Computed values

PBEsol run on ordered Si₂.₇₅Ge₀.₂₅N₄ (P1), uniaxially strained by -1% along [001] finished: strain energy per atom = 1.131 meV atom⁻¹, uniaxial tensile stress (negative in compression) = -3.253 GPa
PBEsol run on ordered Sn₀.₅Ge₀.₅Te (P4/mmm), biaxially strained by +1% in the (100) plane finished: strain energy per atom = 1.734 meV atom⁻¹, ⟨σ_∥⟩ (tension positive) = 1.032 GPa